DFT results

MoV2TaO6 (R3) was studied in vdW-DF (remark: doubtful: it includes the strain energy of another functional's geometry), where its energy of mixing from V3MoO6 and Ta3MoO6 in the R3 structure equals -50.30 meV/atom.